First-principles data

Cr2La2C3 (space group #12) / DFT (PBEsol) / energy of formation: -0.2 eV/atom
Pt8Nb3Hf (space group #71) / vdW-DF / density of states within about 0.4 eV of the Fermi level: 0.425 states/eV per atom
C2ClNO (space group P-1) / N12-SX / theoretical band gap: 5.1 eV
C5H3I2N (space group #42), 1 GPa / HSE06+D3 / theoretical band gap: 3.9 eV
Pt4Ti3 (space group #139) / DFT-LDA / density of states within about 0.2 eV of the Fermi level: 0.763 states/eV per atom
Rh4Y3CeP4 (space group #5), biaxially strained by +2% in the (001) plane, cell otherwise fixed / r2SCAN meta-GGA (remark: doubtful: the average over energy may be far from the value at the Fermi level itself, and can even change the other way) / density of states within about 0.4 eV of the Fermi level: 0.931 states/eV per atom
γ-tellurium(IV) oxide (space group #19), uniaxially strained by +1% along [001] / DFT (PBEsol) / onset of strong absorption (10 per μm): 3.287 eV / reflectance at 589 nm: 20.09 % / refractive index at 589 nm: 2.624 / extinction coefficient at 589 nm: 0.000 / refractive index at 193 nm: 2.003 / extinction coefficient at 193 nm: 1.683; vs experimental value: unstrained TeO2 (P41212): refractive index = 2.27 (at 633 nm)
C22H12N2O2S (space group #2), 1 GPa / HSE06+D3(BJ) (remark: doubtful) / hole mass (harmonic mean over directions): 5.334 m_e
Pd3Ni4Co (space group #65) / PET-OMat-S (machine-learned potential) / lowest optical phonon at the zone centre (negative if imaginary): 92.75 cm⁻¹
ScFeSb (space group P63mc) / HSE06 hybrid DFT / theoretical band gap: 0.0 eV
RbNa2MnO4 (space group I-4), on the lattice of RbNa2ReO4 / r2SCAN meta-GGA (remark: doubtful) / hole mass (harmonic mean over directions): 4.078 m_e
ordered In0.75Al0.25As0.5Sb0.5 (space group #156) / MGGAC / hole mass (harmonic mean over directions): 0.213 m_e
Pb3GeO5 (space group P-43m) / HSE06 hybrid DFT / theoretical band gap: 2.5 eV
ordered Sr0.25Ca0.75TiO3 (space group #38) / r2SCAN meta-GGA / theoretical band gap: 2.6 eV
AuCuNi2Te8 (space group #12) / OFR2 / density of states within about 0.4 eV of the Fermi level: 0.555 states/eV per atom
CdSn2Pb3Te6 (space group #12), 0.5 GPa / r2SCAN meta-GGA / volume: 33 Å³/atom